Computed values

Task: estimate the DFT (r2SCAN) result for FePd2Cu [I4/mmm] (spins 90° spiral).
Answer: largest single-site spin moment (m_max) 3.474 μ_B and energy difference E − E(ferromagnetic start) 96.77 meV per Fe atom

Task: estimate the PET-OMat-S (machine-learned potential) result for the iron cobalt silicide FeCo4Si2 [No. 166].
Answer: wavenumber of the lowest-lying optical phonon at the Brillouin zone centre (negative if imaginary) 154.4 1/cm

Q: What does hybrid DFT (HSE06) give for intermetallic EuNi2Ga [No. 194]?
A: The atomic volume is 18.9 A^3/atom.

Task: estimate the PBEsol+D3(BJ) result for SnH3Br [No. 36].
Answer: calculated Eg 3.25 eV

Task: estimate the hybrid DFT (HSE06) result for 3R beta-CuCNS (+1.6% uniaxial strain along [11-20]).
Answer: me* 0.51 mₑ

Task: estimate the hybrid DFT (HSE06) result for Zr5C4O [No. 166].
Answer: DOS near EF (about ±0.2 eV) 0.249 states/eV per atom

Task: estimate the WC result for the nickel palladium selenide NiPd4Se [No. 12].
Answer: DOS near EF (about ±0.2 eV) 0.947 states/eV per atom

Task: estimate the PET-MAD-S 1.6 (machine-learned potential) result for In3Ga2PSb4 [Imm2].
Answer: formation energy from the elements -0.22 eV per atom

Task: estimate the BLYP result for Mg6Te5Se [C2/m].
Answer: calculated Eg 0.56 eV

Q: What does DFT (r2SCAN) give for the gold germanide Au5Ge [No. 155]?
A: The DOS near EF (about ±0.2 eV) is 0.276 states/eV per atom.

Task: estimate the MACE-MPA-0 (machine-learned potential) result for the bismuth ruthenium titanium oxide Bi2RuTiO6 [No. 166] (remark: without LO-TO splitting).
Answer: maximum zone-center phonon frequency (no LO-TO splitting) 623 1/cm

Task: estimate the hybrid DFT (HSE06) result for Pb5S2SeTe2 [No. 107].
Answer: calculated Eg 1.01 eV

Q: What does hybrid DFT (HSE06) give for PbSn2ZnS4 [P2/m] (on the lattice of PbSn2ZnSe4)?
A: The calculated Eg is 0.51 eV.

Q: What does PET-OMAD-S (machine-learned potential) give for the silver aluminum titanium sulfide AgAlTiS4 [No. 5]?
A: The K0 is 32 GPa.

Task: estimate the PET-OMat-S (machine-learned potential) result for TaNb3Co2Si4 [C2].
Answer: atomic volume 14.3 A^3/atom

Q: What does DFT (r2SCAN) give for antifluorite Mg2Si (+2.4% uniaxial strain along [111], other dimensions held)?
A: The average nearest-neighbor distance ⟨dNN⟩ is 2.749 Å, the shortest Si–neighbor distance in the first coordination shell is 2.749 Å and the distance from Si to its farthest first-shell neighbor is 2.802 Å.

Q: What does DFT (r2SCAN) give for intermetallic MgSnBi2 [No. 122]?
A: The lattice constant a is 6.730 Å, the unit-cell edge length c is 13.30 Å, the theoretical density is 6.186 g/cm^3, the average nearest-neighbor distance ⟨dNN⟩ is 2.893 Å, the shortest Mg–neighbor distance in the first coordination shell is 2.884 Å and the distance from Mg to its farthest first-shell neighbor is 2.884 Å.

Task: estimate the PET-MAD-S 1.6 (machine-learned potential) result for Bi2SSe2 [C2/m].
Answer: formation energy from the elements -0.40 eV per atom

Q: What does DFT-PBEsol give for MgGaAlS3Se [P1]?
A: The calculated Eg is 2.72 eV.

Task: estimate the DFT-PBEsol result for Au3Bi [I4/mmm].
Answer: atomic volume 19.7 A^3/atom

Task: estimate the DFT (r2SCAN) result for Pd6SbTe2 [No. 107] (at 5 GPa).
Answer: DOS near EF (about ±0.2 eV) 0.506 states/eV per atom

Task: estimate the DFT (r2SCAN) result for the copper tin telluride Cu2Sn2Te3 [No. 14] (at 4 GPa).
Answer: DOS near EF (about ±0.4 eV) 0.242 states/eV per atom

Task: estimate the DFT-PBEsol result for intermetallic TaMnIrNi [No. 47].
Answer: lattice constant a 3.720 Å, b-axis length 3.732 Å, unit-cell edge length c 3.796 Å, theoretical density 15.34 g/cm^3 and average nearest-neighbor distance ⟨dNN⟩ 2.635 Å

Q: What does hybrid DFT (HSE06) give for the vanadium nickel selenide VNi3Se4 [No. 111]?
A: The DOS near EF (about ±0.4 eV) is 0.628 states/eV per atom.

Q: What does vdW-DF-cx give for MgCN2 [No. 166] (-3% uniaxial strain along [0001], other dimensions held)?
A: The harmonic average of the effective mass of holes over crystal directions is 1.185 mₑ, the elastic strain energy is 12.16 meV/atom and the tension-positive uniaxial stress is -11.88 GPa.

Q: What does rVV10 give for W3VS6Se2 [No. 156] (at 2 GPa)?
A: The magnetic moment per atom is 0.07 μB/atom.

Q: What does hybrid DFT (HSE06) give for CdPb4S3Se2 [No. 139]?
A: The calculated Eg is 1.32 eV.

Q: What does optPBE-vdW give for intermetallic Ti2FeCo9 [No. 123]?
A: The calculated Eg is 0.00 eV.

Task: estimate the PET-OMAD-S (machine-learned potential) result for the titanium cobalt nickel silicide Ti2CoNiSi2 [No. 160].
Answer: atomic volume 14.3 A^3/atom

Q: What does GW (G0W0 from HSE06) give for Be3ZnS2Te2 [No. 156]?
A: The calculated Eg is 2.19 eV.

Task: estimate the HSE06+BSE result for Pb2GeO4 [No. 139].
Answer: median of the energy distribution of optical transitions 5.942 eV

Q: What does DFT (r2SCAN) give for intermetallic LaPdCuZn [No. 160]?
A: The formation energy from the elements is -0.51 eV per atom.